| Formula | Symmetry | Case | Functional | Remark | Result | measured |
|---|---|---|---|---|---|---|
| β-Si₃N₄ | - | rhenium at the silicon position (Re_{Si}), net spin 1 μB at charge -2 and 0 μB at charge -3 | DD-r²SCAN | one charge is never the lowest (negative U); such values missed their lab check | vertical emission energy for recombination of a conduction band electron with the defect in charge state -2 1.75 eV; vertical photoionisation energy for electron release from charge state -3 3.46 eV; photon energy of vertical emission on hole capture at charge -3, if radiative 3.50 eV; E_opt (vertical), hole photoionization to the valence band from charge -2 5.21 eV | - |
| gaseous IrOF3⁻ | - | quartet, anion of: trifluorooxoiridium | ωB97X-D3(BJ) | a ground state's spin is unsure | Hirshfeld charge on Ir 0.35 e; Hirshfeld charge on O -0.36 e; minimum Hirshfeld atomic charge q(F) -0.39 e; most positive F net atomic charge by Hirshfeld partitioning -0.30 e; Hirshfeld spin on Ir 1.86; Hirshfeld spin on O 0.81 | - |
| H₂O adsorbed on a bare amorphous Al₂O₃ slab | - | coverage 0.90 per nm², intact | r²SCAN+rVV10 | not checked against measurements; one small patch, and a learned potential made the glass; at best metastable, as a reacted form is lower in r2SCAN+rVV10 | Ead (negative values indicate attraction to the surface) -1.34 eV | - |
| CH₃NC(CH₃)NCH₂ on Al/Sc-terminated Al₃Sc(111) | - | - | r²SCAN+rVV10//rev-vdW-DF2 | the same calculation in rev-vdW-DF2 missed its lab check | adsorption energy, with more negative values meaning stronger binding -3.33 eV; formation energy referenced to gas-phase CH₄, NH₃ and H₂ 3.59 eV | - |
| amorphous multicomponent oxide with In, Ga and Zn cations in a mole ratio of 4:1:1 | - | In atom (bonded to 4 O; 3.06 Å from the defect) at an O vacancy holding one H (charge +1; as H on metal; the missing O was bonded to 3 In and 1 Ga; nearest metals In at 2.1 Å, Ga at 2.2 Å, In at 2.3 Å, In at 2.7 Å and Zn at 3.0 Å) | HSE06 on r²SCAN geometries | such values missed their lab check, which had only other elements; a learned potential made the glass | ¹¹⁵In C_Q 97 MHz | - |
| Cu | Fm-3m | (223) slab, unreconstructed, vicinal to (111) | LDA on rescaled PBEsol geometries | not checked against measurements | E_surf 1.95 J m⁻² | Cu (Fm-3m): mean surface energy 1.7 J/m² (solid-vapor) |
| 4H-SiC | - | phosphorus at the silicon position complexed with a missing carbon atom (P_{Si}–V_{C}), 4H polytype, charge -1, on the C site with 4 Si at 1.89 Å and the Si site with 4 C at 1.89 to 1.90 Å | r²SCAN | such values missed their lab check; the frozen core may make Si's shifts 10 to 20% too large | ΔEB(Si 2p) w.r.t. perfect bulk (initial-state approx., 1 atom, 2.0 Å from defect center) -0.29 eV; initial-state Si 2p core-level binding-energy shift relative to the perfect crystal, averaged over 2 atoms 2.4 Å from the defect center -0.89 eV; ΔEB(Si 2p) w.r.t. perfect bulk (initial-state approx., 1 atom, 3.0 Å from defect center) -0.45 eV; Si 2p binding energy shift from the defect-free crystal in the initial-state approximation, for one atom 3.2 Å from the defect centre (lower value of 2 site types at this distance) -0.40 eV; initial-state chemical shift of the silicon 2p binding energy, referenced to the perfect lattice, for the atom with the higher value of 2 distinct kinds lying 3.2 Å from the centre of the defect -0.23 eV; ΔEB(Si 2p) w.r.t. perfect bulk (initial-state approx., 1 atom, 3.7 Å from defect center) -0.27 eV | - |
| the aqueous cleavage of the Si-N bond of Si(NH2)3-NHSiH3 (a cluster model of silicon nitride) by acid hydrolysis with H3O⁺ | - | 3 further explicit waters, etchant at 1 mol/L, a second alternative to the lowest path found, associative path | ωB97M-V/SMD//B3LYP-D4 | this method missed its lab check; ωB97M-V's Si-N barriers are far below those from measured etch rates | Gibbs free energy barrier at 25 °C (largest rise from the reactants or any preceding minimum) 76.1 kJ mol⁻¹ | - |
| a-SiN:H with 20 at.% H (Si₄₄N₆₂H₂₆ model) | - | reaction Si-H + NH3 → Si-NH2 + H2 of one molecule with one Si-H bond, at one 1.48 Å bond picked as typical, with the attacked Si bonded to H at 1.48, N at 1.73, N at 1.74 and N at 1.81 Å, and the leaving H to 1 Si, at the transition state | r²SCAN+rVV10 | the glass is a bond-switching model | ν_imag (rest of the glass frozen) 245 cm-1; d(Si–H) between the attacked and leaving atoms 2.54 Å; distance of the molecule's nitrogen atom from the attacked silicon atom 1.84 Å; internuclear distance r from the transferred H to the N of the attacking molecule 1.14 Å; interatomic distance from the departing H to the transferring H 1.22 Å | - |
| MoF₆ adsorbed on (112)-oriented, Si-terminated tetragonal MoSi₂ after prior adsorption of 9.7 F atoms/nm² | - | 1.24 nm² cell | rev-vdW-DF2 | this method missed its lab check on clean surfaces; the surface itself rearranges; the layer rearranges into a higher form than its reference, and a lower one may exist; an adsorbed state may be short-lived; may include a further rebuilding of the surface | adsorption energy, with more negative values meaning stronger binding -0.75 eV | - |
| a-InGaZnO₄ (low density, 5.53 g/cc) | - | O atom (bonded to 4 In; 3.77 Å from the defect) at an O vacancy (charge +2; the missing O was bonded to 1 In, 2 Ga and 1 Zn; nearest metals Ga at 2.1 Å, Ga at 2.2 Å, In at 2.5 Å, Zn at 2.8 Å and Ga at 3.7 Å) | HSE06 on r²SCAN geometries | such values missed their lab check; a learned potential made the glass | ¹⁷O quadrupolar coupling constant C_Q -1.13 MHz | - |
| amorphous SiBCN with 8% H | - | - | r²SCAN on r²SCAN+rVV10 cells | the glass is a bond-switching model | static dielectric constant 6.78; electronic dielectric constant 3.76 | - |
| amorphous Ga-Zn oxide (Ga:Zn = 1:5) | - | Ga atom (bonded to 4 O at 1.83 to 1.89 Å) (the lower in coupling of 2 such), defect-free, quenched sample 2 | LAK on r²SCAN geometries | such values missed their lab check; a learned potential made the glass; the sign means little, as η is near 1 | ⁷¹Ga quadrupole coupling C_Q (eQV_zz/h) -13.4 MHz | - |
| O vacancy in the vicinity of the a-In₃GaZn₂O₈/a-HfO₂ interface | - | 0.5 Å into the amorphous In3GaZn2O8 from interface 1, total charge +2, reaction: H in the O vacancy + H on a nearby anion → the vacancy + H2 | HISS + transition-state theory with a kT/h prefactor | one path at one site in one model; not checked against measurements | log10 of the ZPE-corrected reverse rate constant in s⁻¹ at 125 °C 10.9; log10 of the ZPE-corrected reverse rate constant in s⁻¹ at 400 °C 12.0 | - |
| amorphous multicomponent oxide with In, Ga and Zn cations in a mole ratio of 3:1:1 | - | O atom (bonded to 1 In, 1 Ga and 1 Zn; 3.44 Å from the defect) at interstitial H (charge +1; as a hydroxyl; nearest metals In at 2.6 Å, In at 2.6 Å, In at 3.0 Å, Ga at 3.2 Å and In at 3.8 Å) | r²SCAN | not checked against measurements; a learned potential made the glass; without the cell's charged background, about 0.2 eV higher per unit of positive charge; with the core hole its sign may differ | initial-state ΔBE(O 1s) vs. the O mean in the defect-free film 0.38 eV; initial-state O 1s core-level shift (CLS) from the same atom's binding energy in the pristine structure 0.00 eV | - |
| gadolinium and tantalum co-doped o-HfO₂ (Pbcn), dopant contents 3.12% Gd and 3.12% Ta of cation sites | - | stress-free, one quasi-random Hf30GdTaO64 cell | PBEsol | not checked against measurements | energy relative to the polar orthorhombic Pca2_1 phase 59.0 meV per formula unit | - |